Computed values

Within HSE06, Al on Si's site next to a vacancy of O in Si2N2O (Cmc21) (charge 0, spin 1/2, about C1 symmetry, nucleus: N with 3 Si at 1.71 to 1.74 Å, 1.71 Å from the atom with the most spin, the highest in isotropic coupling's size of 3 such) (remark: this charge is never the stable one) is found to have a net p-electron spin within the atom's projector augmented-wave sphere of 0.042 electrons.
Within scalar-relativistic CCSD(T), the germanium–iodine neutral-atom pair in isolation (lowest state found, classical two-body scattering using the repulsive portion of V(R), COM collision energy) (remark: not checked against measurements) is found to have a diffusion cross-section Q⁽¹⁾ at E = 100 eV of 4.87 Å² and a diffusion cross-section Q⁽¹⁾ at E = 300 eV of 3.04 Å².
Within transition-state theory on optB88-vdW//r2SCAN+rVV10, the reaction HexSH → C6H13S* + H* (by S-H scission; HexSH = hexanethiol) on pristine Cu(111) (0.88 nm² slab cell, gas phase at 10 Pa) (remark: r2SCAN+rVV10 missed its lab check on sticking probabilities; crowded by its periodic images) is found to have an Arrhenius activation energy at 250 °C, relative to the adsorbed state of 0.43 eV and a log10 k_fwd (k_fwd in s⁻¹, adsorbed reactant) at 250 °C of 9.2.
A Ga atom (bonded to 5 O; 2.50 Å from the defect) at interstitial H (charge -1; as a hydroxyl; nearest metals Ga at 2.5 Å, Ga at 2.5 Å, Ga at 2.7 Å, Ga at 3.0 Å and Ga at 3.1 Å) in amorphous InGaO_x (In/Ga = 1/5) was studied in r2SCAN (remark: not checked against measurements; a learned potential made the glass; metals trap two of the electrons, and in HSE06 such forms are almost never as stable as charge +1; includes a lasting rearrangement of the glass; without the cell's charged background, about 0.2 eV higher per unit of positive charge; with the core hole its sign may differ), where its initial-state chemical shift of the Ga 1s binding energy from its mean in the defect-free film equals 0.04 eV and its Ga 1s binding energy shift in the initial-state approximation, relative to the same atom without the defect equals 0.11 eV.
Within RPBE//rev-vdW-DF2, the reaction Rh(EtCp)* → Rh(cyclo[C(CHCH3)CHCHCHCH])* + H* on Rh(211) (remark: this method puts whole depositions too far uphill) is found to have a Δ_rE for separately adsorbed species of -0.13 eV.
The (O_{i} + W_{In}) complex in bixbyite In2O3 (Ia-3) (charge +1, on the In site with 6 O at 2.13 to 2.23 Å, atom: O with 1 W at 1.93 Å and 3 In at 2.27 to 2.40 Å, 1.9 Å from the defect) was studied in r2SCAN ΔSCF (remark: such values missed their lab check), where its O 1s XPS chemical shift relative to the defect-free host equals 0.99 eV, its initial-state component of the oxygen 1s XPS chemical shift, referenced to the defect-free host equals 1.07 eV and its ΔE_B(O 1s) due to final-state effects (vs. the pristine host) equals -0.08 eV.
trisilylamine adsorbed on bare RuAl(110) (coverage 1.00 per nm², reacted: split into Si3NH4 (on Al and Ru) and 5 × H (on Ru), 5 Si-H bonds opened) was studied in rev-vdW-DF2, where its shortest bond length between an Si atom of the adsorbate and an Ru atom of the surface equals 2.36 Å.
the unimolecular decomposition RuOF2⁻ → O⁻ + RuF2 in vacuum was studied in ωB97M-V//ωB97X-D3(BJ) (remark: not checked against measurements; unsure, as CCSD(T) disagrees), where its ΔE_diss(0 K) equals 5.16 eV.
Within r2SCAN+rVV10, initially bare amorphous InGaZnO4, after adsorbing 12.0 H per nm² (1.16 nm² cell) (remark: a rebuilt layer, which a real surface needn't reach; from a provisional projection; one patch of a glass that a learned potential made) is found to have a mean ICOHP of the intact back bonds to Ga, Zn before the modification (surface O bonded to 1 H of the added atoms) of -5.20 eV and a mean ICOHP of the intact back bonds to Ga, Zn after the modification (surface O bonded to 1 H of the added atoms) of -4.24 eV.
A C atom (in C8H13Pt; bonded to H and 2 C, and to 2 W of the surface; one of 2 alike) of reacted Pt(MeCp)Me3 (split into C8H13Pt (on W) and CH3 (on W)) on bare W(110) surface (adsorbed at a surface density of 0.88 × 10¹⁴ per cm²) was studied in PBEsol ΔSCF on r2SCAN+rVV10 geometries (remark: not checked against measurements; other products may be lower), where its core-level C 1s binding-energy shift (relative to C bonded to H, 2 C and Pt in gaseous Pt(MeCp)Me3, 1.43, 1.43 and 2.33 Å from its heavy neighbours, after adding the adsorbate-free surface's work function) equals -0.71 eV.
The reaction P=O + NH3 → P(NH2)-OH of one molecule with one P=O bond in P-doped silica glass (PSG, atomic P/Si = 1/8, Si32P4O74 supercell) (for a typical P=O bond of 1.46 Å, d(P–O) = 1.46, 1.55, 1.57, 1.57 Å at the attacked P, doubly bonded O coordinated to 1 P) was studied in r2SCAN on r2SCAN+rVV10 geometries (remark: not checked against measurements; the glass is a bond-switching model; other bonds change too), where its pre-reactive complex energy relative to the separated reactants (free molecule and empty glass) equals -0.36 eV.
adsorbed CH3O on Sc–Si-terminated ScSi(010) (lattice constants ordered c < a < b) was studied in r2SCAN+rVV10//rev-vdW-DF2 (remark: the same calculation in rev-vdW-DF2 missed its lab check), where its energy of formation from CH4(g), H2O(g) and H2(g) equals -0.64 eV.
Within r2SCAN, an In atom (bonded to 5 O; to 4 O without the defect; 2.53 Å from the defect) at interstitial H (charge +1; as a hydroxyl; nearest metals Zn at 2.4 Å, In at 2.5 Å, Zn at 2.6 Å, In at 2.7 Å and Ga at 3.0 Å) in amorphous 4:2:3 indium-gallium-zinc oxide (remark: not checked against measurements; a learned potential made the glass; without the cell's charged background, about 0.2 eV higher per unit of positive charge; with the core hole its sign may differ) is found to have an initial-state chemical shift of the In 1s binding energy from its mean in the defect-free film of 0.49 eV and an In 1s binding energy shift in the initial-state approximation, relative to the same atom without the defect of 0.40 eV.
Al–O bond cleavage in Al(OH)2(H2O)-OAl(OH)2(H2O) (a cluster model of Al2O3) by H3PO4 in aqueous solution (3 additional explicit water molecules, 1 M etchant, alternative to the lowest pathway found, incoming group binds to the metal first) was studied in ωB97M-V/C-PCM//B3LYP-D4 (remark: this method missed its lab check; the metal has fewer neighbors than in many solids, so may react far more easily than its film; the metal may hold too few waters; ωB97M-V's barriers on metals are below measured ones; forms with a further bridge, which can be much lower, were left out), where its Gibbs free energy barrier at 25 °C (largest rise from the reactants or any preceding minimum) equals 66.5 kJ mol⁻¹.
Si–O bond cleavage in Si(OH)2F-OSi(OH)3 (a cluster model of SiO2) by HCl in aqueous solution (extra explicit H2O: 3, etchant: 1 mol/L, preassociated, mechanism: associative) was studied in ωB97M-V/SMD//B3LYP-D4 (remark: this method missed its lab check), where its ΔG of the reactant complex vs. separated reactants (25 °C) equals 0.4 kJ mol⁻¹, its Gibbs energy of the addition intermediate at 25 °C measured from the isolated reactants equals 71.7 kJ mol⁻¹, its free energy of the second transition state (Si–O bond breaking) relative to the isolated reactants at 25 °C equals 80.3 kJ mol⁻¹ and its Gibbs free energy of the product complex relative to the separated reactants at 25 °C equals 60.0 kJ mol⁻¹.
Within r2SCAN+rVV10, a surface Ru atom (bonded to 9 Ru, and to O of the adsorbate; 0.1 Å above the adsorbate-free surface's top heavy atom; one of 4 alike) beside the adsorbed product of the step MoO2Cl2 → MoOCl2* + O* on bare Ru(0001) surface (adsorbed at a surface density of 0.99 × 10¹⁴ per cm²) (remark: the product may have lower forms) is found to have a lower end of the Ru–Ru bond-length range of 2.58 Å, a d_max(Ru–Ru) of 2.82 Å and a Ru–O bond length to the adsorbate of 1.98 Å.
Within ωB97M-V//ωB97X-D3(BJ), removal of one neutral chlorine atom from BCl(NH2)2⁺ in vacuum to leave B(NH2)2⁺ (remark: not checked against measurements) is found to have a ΔE_diss(0 K) of 1.42 eV.
the aqueous species Ru(H2PO4)(H2O)5⁺ (octahedral, singlet, ligand bound by 1 phosphoryl O, protonated at phosphoryl O ×2; ligand, in any protonation state: phosphate) was studied in ωB97M-V/SMD//B3LYP-D4 with no outer waters, where its E(HOMO) equals -8.084 eV, its lowest unoccupied MO energy (orbital may be spatially diffuse) equals 0.448 eV, its solvation free energy (continuum model) equals -376.9 kJ mol⁻¹ and its dipole moment (origin at the center of mass) equals 12.43 D.
Within r2SCAN, an O atom (bonded to 1 In, 1 Ga and 3 Zn; to 1 In, 1 Ga and 2 Zn without the defect; 3.31 Å from the defect) at interstitial H (charge +1; as a hydroxyl; nearest metals Zn at 2.3 Å, Zn at 2.4 Å, Zn at 2.4 Å, In at 2.5 Å and Zn at 2.6 Å) in amorphous 1:1:4 indium-gallium-zinc oxide (remark: not checked against measurements; a learned potential made the glass; includes a lasting rearrangement of the glass; without the cell's charged background, about 0.2 eV higher per unit of positive charge; with the core hole its sign may differ) is found to have an initial-state chemical shift of the O 1s binding energy from its mean in the defect-free film of -0.26 eV and an O 1s binding energy shift in the initial-state approximation, relative to the same atom without the defect of -0.30 eV.
Within rev-vdW-DF2, the TaN(10-11) surface reaction Ta(NH2)F4* → Ta(NH2)F3* + F* (ε phase, N-terminated slab) is found to have a d(Ta–F) at the transition state for the bond being cleaved of 2.70 Å, a ν_imag of the transition state (magnitude, slab frozen) of 93 1/cm, a net QTAIM charge on the adsorbate in the transition state of -0.78 e and a ZPE correction to E_a,fwd of -0.02 eV.
Within LAK on r2SCAN geometries, a Zn atom (bonded to 4 O; 3.41 Å from the defect) at interstitial H (charge -1; as a hydroxyl; nearest metals Ga at 2.3 Å, Ga at 2.4 Å, Ga at 2.4 Å, Ga at 2.9 Å and Ga at 3.0 Å) in amorphous Ga-Zn oxide (Ga:Zn = 5:1) (remark: such values missed their lab check; a learned potential made the glass; metals trap two of the electrons, and in HSE06 such forms are almost never as stable as charge +1) is found to have a ⁶⁷Zn NMR quadrupolar coupling parameter C_Q of -17.4 MHz.
Within r2SCAN+rVV10, MeSO3H adsorbed on bare α-MoO3(010) (molecularly adsorbed at 0.77 per nm²) is found to have an E_def(surface) of 0.08 eV, an E_def(adsorbate) of 0.02 eV, a ΔE_int of the deformed adsorbate and slab of -0.71 eV and a change in nonlocal dispersion energy on adsorption of -0.28 eV.
aniline adsorbed on amorphous SiO2 with 4.1 Si-CH3 per nm² (molecularly adsorbed at 0.69 per nm²) was studied in rev-vdW-DF2//r2SCAN+rVV10 (remark: not checked against measurements; one small patch, and a learned potential made the glass), where its E_ads (negative for stable adsorption) equals -0.76 eV.
An O atom (in CH3O; bonded to C, and to 3 Mo of the surface) of reacted Si(nPr)(OMe)3 (split into C5H13O2Si (on Mo) and CH3O (on Mo)) on bare Mo(110) (coverage 0.65 per nm²) was studied in PBEsol ΔSCF on r2SCAN+rVV10 geometries (remark: its lab check passed, but had no case like this; other products may be lower), where its O 1s binding energy (referenced to the Fermi level, calibrated to one measured line) equals 532.30 eV.